Calculations on the decomposition of surface-bound SiHOCH(CH3)2 to surface-bound CH3CH(CH3)O and SiH on silicon-terminated C54-TiSi2(111) with rev-vdW-DF2 (remark: this method missed its lab check) yield an activation energy from the adsorbed reactant of 0.56 eV.
With DFT-PBEsol, we obtain for Sr2ZrO4 (Ruddlesden-Popper) ((001) epilayer with -2% biaxial strain, Pbca structure) (remark: not checked against measurements) an ω_min of the optical phonons at Γ (28-atom cell, nonanalytic term excluded) of 65 cm⁻¹ and a maximum zone-center optical frequency ω_max for the 28-atom cell excluding LO-TO splitting of 781 cm⁻¹.
Calculations on the aqueous cleavage of the Si-As bond of Si(OH)3-AsH2 (a cluster model of arsenic-doped silicon) by water (model with 3 extra explicit waters, reacting associatively in pure water) with ωB97M-V/SMD//B3LYP-D4 (remark: this method missed its lab check) yield an Eel(product complex) − Eel(separated reactants) of -112.2 kJ/mol.
With r2SCAN+rVV10//rev-vdW-DF2, we obtain for orthorhombic MoI2 (Cmce, No. 64) (remark: not checked against measurements) a ΔHf(298 K) from Mo(s) and I2(g, 1 bar), harmonic approximation of -0.692 eV per atom.
Calculations on the step in which adsorbed MoO2Br2 and adsorbed B react to give adsorbed MoO2Br and adsorbed BBr on Mo(110) with RPBE//rev-vdW-DF2 (remark: this method puts whole depositions too far uphill) yield a ΔE of reaction with adsorbates at infinite separation of 0.43 eV.
With scalar-relativistic r2SCAN, we obtain for the isolated neutral Sc–Cs diatomic system (lowest electronic state found, positive when Cs carries the partial positive charge) an electric dipole moment at an internuclear distance of 1.2 Å of 1.00 D, an electric dipole moment at an internuclear distance of 1.3 Å of -0.16 D, an electric dipole moment at an internuclear distance of 1.4 Å of -0.14 D, an electric dipole moment at an internuclear distance of 1.5 Å of 0.17 D, an electric dipole moment at an internuclear distance of 1.6 Å of 0.49 D and an electric dipole moment at an internuclear distance of 1.8 Å of 1.24 D.
With BEEF-vdW on rescaled rev-vdW-DF2 geometries, we obtain for substitutional Nb on one Si site 6.1 Å below the Si-terminated CoSi2(111) surface (remark: the same calculation in rev-vdW-DF2 missed its lab check on pure metals; the thin clean slab is slightly more stable with its upper planes slid) a substitutional energy of Nb at the Si site (μ_Nb and μ_Si from the pure solids) of 0.50 eV.
Calculations on an O atom (bonded to 4 In; 3.58 Å from the defect) at an O vacancy holding one H (charge +1; as H on metal; the missing O was bonded to 3 In; nearest metals In at 2.0 Å, In at 2.1 Å, In at 2.8 Å, In at 3.3 Å and In at 3.7 Å) in a-In-Zn-O (cation ratio In:Zn = 2:1) with DFT-r2SCAN (remark: not checked against measurements; a learned potential made the glass; without the cell's charged background, about 0.2 eV higher per unit of positive charge; with the core hole its sign may differ) yield an O 1s XPS binding energy shift (initial-state approximation) referenced to the mean of all O sites in the defect-free film of 0.50 eV and an O 1s BE shift (initial state only, same atom, defective minus pristine) of 0.01 eV.
With RPBE, we obtain for cubic Al3Zr (remark: not checked against measurements) a ballistic conductance per unit area across the (001) plane of 0.772 ×10¹⁵ S/m², a ballistic conductance per unit area across the (110) plane of 0.770 ×10¹⁵ S/m², a ballistic conductance per unit area across the (111) plane of 0.763 ×10¹⁵ S/m² and a ballistic conductance per area, mean over all planes of 0.772 ×10¹⁵ S/m².
Calculations on the etch step (*O)2Si(OH)2 + HBr(g) → (*O)2SiBr(OH) + H2O(g) (HBr replacing OH) on α-quartz SiO2(0001) with 9.7 geminal silanols per nm² (1.44 nm² cell) with ωB97M-V//r2SCAN+rVV10 (remark: r2SCAN+rVV10 missed its lab check on barriers) yield an activation energy from the adsorbed state of 1.01 eV, an apparent activation barrier relative to the separated reactants of 0.75 eV, an activation energy of the reverse reaction, measured from the adsorbed products of 0.44 eV and a max_(i<j) (Ej − Ei) along the reaction path, including desorption of 1.01 eV.
Calculations on the aqueous cleavage of the Si-H bond of SiH2(SiH3)-H (a cluster model of silicon) by HF (3 further explicit waters, etchant at 1 mol/L, direct path with no adduct) with DLPNO-CCSD(T)/CBS//B3LYP-D4 plus ωB97M-V/SMD solvation (remark: this method missed its lab check) yield an effective activation Gibbs energy at 25 °C (maximum rise above the lowest preceding minimum, reactants included) of 102.4 kJ/mol and a log10 of the per-bond transition state theory rate in s⁻¹ at 25 °C in 1 M etchant of -5.2.
Calculations on the fcc Cu(111) / about 10 Å of melt-quenched TaN / fcc Cu(111) junction (the lowest in energy of 3 small samples, listed from the bottom up, close-packed rows parallel, the two leads aligned) with DFT-r2SCAN (remark: a learned potential made the glass) yield an average Bader charge of N atoms in the interlayer of -1.66 e and an average Bader charge of Ta atoms in the interlayer of 1.79 e.